First-principles data

## BrCs2N3 (P4/mbm)
PBEsol results
remark: doubtful
harmonic mean of the directional hole effective masses: 3.093 m_e

## RbSbTe2 (R3m)
r2SCAN results
harmonic mean of the directional hole effective masses: 1.023 m_e
polycrystalline shear modulus in the Voigt-Reuss-Hill approximation: 15.43 GPa
Young's modulus (Voigt–Reuss–Hill average): 39.08 GPa
C11: 47.25 GPa
C12: 17.63 GPa

## rubidium lithium zirconium fluoride RbLiZrF6 (P312)
PBEsol results
remark: doubtful
harmonic mean of the directional hole effective masses: 5.603 m_e

## lutetium aluminum hydride LuAlH6 (R-3m), 6 GPa
r2SCAN+D4 results
remark: doubtful
harmonic mean of the directional hole effective masses: 0.449 m_e

## thallium cadmium titanium sulfide Tl2CdTiS4 (I-42m)
r2SCAN results
harmonic mean of the directional hole effective masses: 0.774 m_e

## As4BGa2In (P-4m2)
r2SCAN results
harmonic mean of the directional hole effective masses: 0.113 m_e

## rubidium vanadium nitride RbVN2 (Fd-3m), keeping the CsVN2 lattice
LDA results
remark: doubtful
harmonic mean of the directional hole effective masses: 0.252 m_e

## magnesium oxide (MgO) (Pm-3m), 8 GPa
r2SCAN results
harmonic mean of the directional hole effective masses: 1.082 m_e